Ir growth on Ir(100) by thermal ALD with alternating (EtCp)Ir(cod) and NH3 pulses, doses: 10 Pa for 2 s then 100 Pa for 10 s, with 5 s purges, cod: 1,5-cyclooctadiene; a mean-field microkinetic model on rev-vdW-DF2 (worse than guessing on published processes) (remark: this model missed its lab check; the model has no sink for the precursor's carbon, so any that stays limits growth; self-limited growth; the cycles swing, perhaps falsely, and their mean is taken); net Ir growth per cycle (400 °C) 0.32 atoms/nm²